{"compound": "orthorhombic nickel monosilicide", "space_group": "Pnma", "system": "In randomly substituted for Si, 12.0 defects per 100 lattice sites, i.e. 24% of the Si sublattice", "method": "LDA on PBEsol geometries", "remark": "a cell changed shape, which a film might not allow", "density of states at the Fermi level [states/(eV atom)]": 0.24}